First-principles data

[r²SCAN] monoclinic copper scandium sulfide (Cu₅ScS₄) (space group Pm, monoclinic): magnetization M = 0.0 μ_B/atom
[r²SCAN] hexagonal Ta₂V₃B₄P₃ (space group P6̄m2, hexagonal): ΔEf = -0.8 eV atom⁻¹
[r2SCAN+rVV10] triclinic Ir₅Se₆Br₃ (space group P1, triclinic): volume per atom = 22 Å³/atom
[r2SCAN+rVV10] K2Mn3Cd5P6 (space group R3m): volume per atom = 23 Å³/atom
[r2SCAN+U] orthorhombic lithium molybdenum fluoride (LiMoF₄) (space group Pbcn, orthorhombic): magnetization M = 0.0 μ_B/atom
[r2SCAN+rVV10] hexagonal thallium yttrium selenide (TlYSe₂) (space group P6₃/mmc, hexagonal): ρ = 6.56 g/cm3, formation energy with respect to competing phases = -54 meV per atom, cohesion energy = 4.63 eV atom⁻¹; vs expt.: TlYSe2 (monoclinic): density 6.34 g/cm³ (X-ray)
[r²SCAN] triclinic zirconium titanium oxide (Zr₂Ti₂O₇) (space group P1̄, triclinic): ΔEf = -3.4 eV atom⁻¹
[r2SCAN+rVV10] monoclinic PdBrCl (space group Pc, monoclinic): volume per atom = 23 Å³/atom
[GGA-PBE] hexagonal SmRhIn intermetallic (space group P6̄2m, hexagonal): ρ = 9.16 g/cm3, formation energy with respect to competing phases = -62 meV per atom, total DOS at the Fermi energy = 0.74 per eV per atom
[r²SCAN] tetragonal lanthanum copper antimonide (La₄Cu₅Sb₈) (space group P4mm, tetragonal): volume per atom = 24 Å³/atom
[r2SCAN+rVV10] Cs2AgMoCl6 (space group Fm-3m): ρ = 4.15 g/cm3, formation energy with respect to competing phases = -11 meV per atom, cohesion energy = 3.52 eV atom⁻¹
[r²SCAN] cubic LuZrFe₄ intermetallic (space group F4̄3m, cubic): ΔEf = -0.2 eV atom⁻¹
[r²SCAN] orthorhombic praseodymium iron cobalt silicide (Pr₂Fe₃Co₆Si₉) (space group Cmmm, orthorhombic): ρ = 6.66 g/cm3, formation energy with respect to competing phases = 42 meV per atom, total DOS at the Fermi energy = 0.27 per eV per atom
[r2SCAN+rVV10] orthorhombic lead sulfide (PbS) (space group Pnma, orthorhombic): calculated electronic band gap = 1.4 eV; vs expt.: PbS (rock salt): band gap 0.4 eV (end member of PbS-SrS alloy series)
[r2SCAN+rVV10] monoclinic Pb₂Zn(BO₃)₂ (space group C2, monoclinic), non-spin-polarized: ΔEf = -2.0 eV atom⁻¹
[HSE] Cu3N (space group Pm-3m): calculated minimum vertical gap between the valence and conduction bands = 1.61 eV; vs expt.: Cu3N (Pm-3m): smallest direct gap 2.21 eV (film, deposited in pure N2 at 3.5 Pa, Tauc plot)